formula, symmetry, system, theory, remark, result
amorphous In-Ga-Zn oxide (In:Ga:Zn = 1:3:6), -, "O atom (bonded to 1 In and 3 Zn; 3.36 Å from the defect) at an O vacancy holding one H (charge +1; as H on metal; the missing O was bonded to 2 In, 1 Ga and 1 Zn; nearest metals In at 1.8 Å, Zn at 2.2 Å, Ga at 2.2 Å, In at 2.5 Å and Zn at 3.4 Å)", LAK on r2SCAN geometries, such values missed their lab check; a learned potential made the glass; includes a lasting rearrangement of the glass, ¹⁷O quadrupole coupling C_Q (eQV_zz/h) -1.87 MHz
*MoO2F → *MoO2 + *F on Mo(110) predosed with carbon to 7.1 atoms nm⁻², -, 1.12 nm² cell, rev-vdW-DF2, "this method puts whole depositions too far uphill; the surface itself rearranges; the layer rearranges into a higher form than its reference, and a lower one may exist; the layer has a lower arrangement that the search missed; the search may have missed a lower arrangement of the layer; may include a further rebuilding of the surface", ΔE of reaction with adsorbates at infinite separation -0.90 eV
the aqueous oxidation of the Ge-H bond of GeH(SiH3)F-H (a cluster model of SiGe) by peracetic acid, -, "3 further explicit waters, etchant at 1 mol/L, multistep oxidation", LC-ωPBE-D3(BJ)/SMD//B3LYP-D4, this method missed its lab check, "ΔG of the reactant complex vs. separated reactants (25 °C) 21.4 kJ/mol; ΔG(separated reactants → intermediate adduct) at 25 °C 19.8 kJ/mol; Gibbs energy of the second transition state relative to the separated reactants (Ge-O forms, H-O forms, Ge-H breaks and O-O breaks, 25 °C) 153.5 kJ/mol; free energy of the product complex with respect to the isolated reactants at 25 °C -367.1 kJ/mol"
CpNiNO/Al(C2H5)3 thermal ALD process for NiAl on Al/Ni-terminated NiAl(110), -, "doses: 10 Pa for 2 s then 100 Pa for 10 s, with 5 s purges", a mean-field microkinetic model on r2SCAN+rVV10//rev-vdW-DF2 (worse than guessing on published processes), "this model missed its lab check; the model has no sink for the precursor's carbon, so any that stays limits growth; no growth of NiAl, with solid AlN favoured; that may be false, as this functional puts deposition too far uphill; not yet steady", net areal density of Al atoms added per cycle at 300 °C 0.011 atoms/nm²; net areal density of Ni atoms added per cycle at 300 °C 0.00 atoms/nm²; net areal density of Al atoms added per cycle at 400 °C 0.085 atoms/nm²; net areal density of Ni atoms added per cycle at 400 °C 0.00 atoms/nm²
interfacial Cu in the Ir(111)/Ti-TiN(111) coincidence interface (Ti-terminated TiN), -, "most stable site, one solute atom per 1.02 nm², matched at 16:13 surface cells, rotated by 13.9°, TiN strained by 0.8% and 0.8%", r2SCAN, "an idealized interface, with no sites tried inside the TiN", distance between the copper solute and its closest iridium neighbor 2.63 Å; atoms-in-molecules (AIM) charge of the Cu solute atom 0.37 e; on-site moment of the Cu solute by Hirshfeld population analysis 0.00 Bohr magnetons; Voronoi volume of the Cu solute 13.9 Å3
AlHF_ads → AlF_ads + H_ads on aluminum-terminated Al3Ti(110), -, -, rev-vdW-DF2, this method missed its lab check, activation energy from the adsorbed reactant 0.43 eV
wurtzite Al0.75Sc0.25N with 33.3% Ga on the cation sublattice, -, "stress-free, one quasi-random Al20Ga16Sc12N48 cell, single domain", r2SCAN+rVV10, -, e33^clamped-ion -0.68 C/m²; internal-strain contribution to the piezoelectric constant e33 2.53 C/m²; C33 (clamped-ion) 390 GPa
amorphous SiOCN with 11% H (modelled as Si40O40N18C10H14), -, one NH3 molecule, rev-vdW-DF2 on r2SCAN+rVV10 geometries, not checked against measurements; the glass is a bond-switching model, "E_sol (most stable site, vs. free gas, < 0 if bound, median of 5 cells) -0.70 eV"
cyclo[C(CHCH)CH(O)CHCHCHCH]* → cyclo[C(CHC)CH(O)CHCHCHCH]* + H* on Ru(10-11), -, -, harmonic transition-state theory on optB88-vdW//rev-vdW-DF2, the same calculation in rev-vdW-DF2 missed its lab check on barriers, "log10 of the forward rate constant in s⁻¹ at 200 °C 9.0; log10 of the forward rate constant in s⁻¹ at 300 °C 9.8; log10 of the forward rate constant in s⁻¹ at 400 °C 10.4; log10 k_b (s⁻¹ per site, unit coverages) at 300 °C 6.0"
amorphous In-Ga-Zn oxide (In:Ga:Zn = 3:1:1), -, "Zn atom (neighbours O at 1.90, 1.92, 2.07 and 2.11 Å; nearest metal In at 3.08 Å; 4.74 Å from the defect) at an O vacancy holding two H (charge +1; as two H on metals; the missing O was bonded to 1 In and 3 Zn; nearest metals Zn at 2.0 Å, Zn at 2.1 Å, In at 2.2 Å, Zn at 2.8 Å and Zn at 3.3 Å)", LAK on r2SCAN geometries, a learned potential made the glass; the structure isn't a minimum in HSE06; this form is never the stable one in HSE06, N_s↑ − N_s↓ in the atom's PAW sphere -0.002 electrons; p spin population ρ_p inside the atom's PAW sphere 0.002 electrons; net spin of d character in the atom's projector augmented-wave sphere 0.012 electrons
decomposition of surface-bound COOH to surface-bound COH and oxygen adatom on Cu(111), -, -, RPBE//rev-vdW-DF2, "probably too high; only an estimate, as no saddle converged", activation energy from the adsorbed reactant 2.40 eV
glassy ZrO2, -, one Ne atom, rev-vdW-DF2 on r2SCAN+rVV10 geometries, not checked against measurements; a learned potential made the glass, "median E_a for permeation (highest transition state on the easiest route through the glass vs. the free gas, n = 5 cells) 3.17 eV; median migration energy E_m of 5 model cells (deepest site to the peak of the lowest-barrier path across the glass) 2.43 eV"
abstraction reaction Si2H6 + H → SiH3SiH2 + H2 in the gas phase, -, -, PW6B95-D3(BJ)//ωB97X-D3(BJ), the same calculation in ωB97M-V missed its lab check on activation energies, enthalpy barrier at 298 K with respect to the free reactants on the doublet potential energy surface 3.1 kJ/mol
RhSi, Pnma, "free-standing 0.32 nm thick (001) film, 4 atomic layers, both faces Si-terminated and cut 0.93 Å above the next Rh layer", r2SCAN, "the relaxation wasn't fully converged; magnetic here, unlike the bulk, perhaps spuriously; functionals differ widely on its moments", density of states at the Fermi level 0.583 states/(eV atom)
gas-phase EI fragmentation of (GaBr3)2 giving [GaBr3]⁺ + GaBr3 + 2e⁻, -, -, PBE0-D3(BJ)//ωB97X-D3(BJ), not checked against measurements, thermochemical reaction threshold ΔE(0 K) 11.17 eV
gas-phase dissociative electron attachment e⁻ + SnMe2(NMe2) → SnMe(NMe2)⁻ + CH3, -, -, r2SCAN-D4//ωB97X-D3(BJ), not checked against measurements, thermochemical reaction threshold ΔE(0 K) 0.62 eV
"aqueous conversion of [Bi(OH)2(H2O)4]⁺ (roughly octahedral, singlet) to [Bi(OH)2(H2O)3]⁺ (square pyramidal, singlet)", -, balanced by liquid water, PBE0-D3(BJ)/SMD//B3LYP-D4 with no outer waters, not checked against measurements, standard-state Gibbs free energy change (25 °C) -12.2 kJ/mol
Al, Fm-3m, "free-standing 2.99 nm thick (111) film, 13 atomic layers", PBEsol on rescaled r2SCAN geometries, -, density of states at the Fermi level 0.371 states/(eV atom)
a-In-Zn-O (cation ratio In:Zn = 1:2), -, "Zn atom (bonded to 4 O; 3.69 Å from the defect) at interstitial H (charge -1; as H on metal; nearest metals Zn at 1.7 Å, Zn at 1.8 Å, In at 2.1 Å, Zn at 3.1 Å and Zn at 3.7 Å)", r2SCAN, such values missed their lab check; a learned potential made the glass; usually not the lowest form at this charge, ⁶⁷Zn quadrupole coupling constant (C_Q) 41.7 MHz; asymmetry parameter η of the electric field gradient tensor 0.49
monoclinic (P21/c) ZrO2 with Al on 6.25% of the cation sites and compensating vacancies on 1.56% of the O sites, -, "stress-free, one quasi-random Zr30Al2O63 cell", LDA, -, mean static relative permittivity at constant strain 18.9; lowest principal static dielectric constant at constant strain 15.9; intermediate principal component of the static permittivity tensor (clamped) 19.5; highest principal component of the static clamped-strain permittivity 21.3
the coincidence interface of RuAl(110) with Ti-terminated TiN(111), -, "matched at 13:21 surface cells, rotated by 11.3°, TiN strained by 1.7% and -1.2%", r2SCAN+rVV10, the same calculation in r2SCAN missed its lab check; an idealized interface, work of adhesion 5.22 J/m²
transition state of the gas-phase oxidative addition Ru(dmbd)(CO)2 + Si2H6 → Ru(SiH3)2(dmbd)(CO)2, -, "singlet path; dmbd: 2,3-dimethylbutadiene", ωB97X-D3(BJ), -, breaking Si–Si bond length 2.35 Å; MBO of the breaking Si–Si bond 0.86; Ru-Si distance (shorter forming bond) 2.79 Å; Ru-Si Mayer bond order (shorter forming bond) 0.25; Ru-Si distance (longer forming bond) 3.02 Å; Ru-Si Mayer bond order (longer forming bond) 0.17
bare W(110), -, "bis(ethylbenzene)molybdenum adsorbed on a full inhibitor layer of aniline (bound by aniline → C6H6N* + ½ H2; 2.0 per nm²), 1.48 nm² cell", transition-state theory on r2SCAN+rVV10, not checked against measurements; a structure isn't fully relaxed; with estimated vibrations, Arrhenius E_a for molecular desorption at 250 °C 1.08 eV; log10(A_des / s⁻¹) for molecular desorption at 250 °C 18.4; common logarithm of k_des in s⁻¹ for the molecularly adsorbed species leaving intact at 150 °C 5.5; common logarithm of k_des in s⁻¹ for the molecularly adsorbed species leaving intact at 250 °C 8.0; common logarithm of k_des in s⁻¹ for the molecularly adsorbed species leaving intact at 350 °C 9.7
adsorbate-free Ir(111), -, "surface Ir atom (bonded to 9 Ir, and to Si of the adsorbate; 0.1 Å above the adsorbate-free surface's top heavy atom) beside reacted trisilylamine (split into H3NSi3 (on Ir) and 6 × H (on Ir)), coverage 0.98 per nm²", r2SCAN on r2SCAN+rVV10 geometries, other products may be lower, "ground-state partial charge on Ir from Bader analysis -0.50 e; final-state partial charge on Ir from Bader analysis, including the charge of the core hole -0.61 e"
a-SiC:H with 42 at.% H (modeled as Si40C44H60), -, "reaction Si-Si + H2 → Si-H + H-Si of one molecule with one Si-Si bond, at one 2.28 Å bond picked as typical, with the attacked Si bonded to 2 C and 2 Si, and the leaving Si to 3 C and 1 Si at angles of 103°, 112° and 117° to the bond", PBE0-D3(BJ) on r2SCAN+rVV10 geometries, the glass is a bond-switching model; leaves out any barrier to the bond's final parting, calculated E_g(Γ) at the transition state 3.76 eV
GaN(0001) with 75% F coverage relative to the top-layer Ga sites, -, surface Ga atom (bonded to F and 3 N; 1.7 Å below the surface's top heavy atom; one of 3 alike), HSE06 ΔSCF on r2SCAN+rVV10 geometries, "its lab check passed, but had no case like this; the slab has an unscreened polarization field; its calibration, in a metal, may not carry over", Ga 2p3/2 photoelectron peak position on a vacuum-referenced binding-energy scale calibrated with one experimental line 1124.18 eV
a-Si3N4 slab terminated by NH2 (4.3 nm⁻²) and NH (4.3 nm⁻²), -, "tetrakis(dimethylamido)hafnium adsorbed on a full inhibitor layer of acetylacetone (enol) (bound by Hacac + NH2* → C5H7O2* + NH3; 3.4 per nm²), less one molecule per cell,, 1.16 nm² cell", rev-vdW-DF2//r2SCAN+rVV10, not checked against measurements; one patch of a glass that a learned potential made; the slab has a lower form, ΔE_ads for the molecularly adsorbed state (negative = stable) -0.90 eV
gas-phase dissociative ionization e⁻ + OiPr → iPr⁺ + O + 2 e⁻, -, parent molecule: isopropoxyl radical, PBE0-D3(BJ)//ωB97X-D3(BJ), not checked against measurements, thermochemical reaction threshold ΔE(0 K) 11.26 eV
t-phase ZrO2 (space group P42/nmc) with 12.5 cation% Ga and 12.5 cation% Ta, -, "stress-free, one quasi-random Zr24Ga4Ta4O64 cell", r2SCAN, not checked against measurements; the tetragonal cell has distorted in this method, calculated band gap E_g (counting any defect levels) 4.28 eV
non-crystalline InGaZnO4, -, "O atom (bonded to 2 In and 2 Zn; 2.99 Å from the defect) at interstitial H (charge +1; as a hydroxyl; nearest metals Ga at 2.3 Å, Zn at 2.4 Å, Zn at 2.6 Å, In at 2.8 Å and In at 2.8 Å)", LAK on r2SCAN geometries, such values missed their lab check; a learned potential made the glass; includes a lasting rearrangement of the glass, ¹⁷O quadrupole coupling C_Q (eQV_zz/h) 0.98 MHz
H interstitial near the amorphous HfO2/amorphous InGaZn4O7 interface, -, "3.4 Å into the amorphous InGaZn4O7 from interface 1, bonded to 1 O at charge +1, bonded to 2 Zn at charge -1", HSE06, one site in one model, "total spin magnetisation in charge state -1 0.00 Bohr magnetons; H–Zn bond length, the shortest bond of the H atom, in charge state -1 1.68 Å; partial charge of the hydrogen atom from intrinsic atomic orbitals, charge state -1 -0.54 e"
"methylated amorphous SiO2 (a model of SiOCH), with 2.8 Si-CH3 and 1.4 OH per nm²", -, "reaction OH* + HCOOH → O2CH* + H2O, 1.45 nm² cell", rev-vdW-DF2//r2SCAN+rVV10, r2SCAN+rVV10 missed its lab check on barriers; one patch of a glass that a learned potential made; the saddle covers only part of the step; the slab may have a lower form, surface reaction barrier starting from the adsorbed state 0.97 eV; transition-state energy relative to the separated reactants 0.24 eV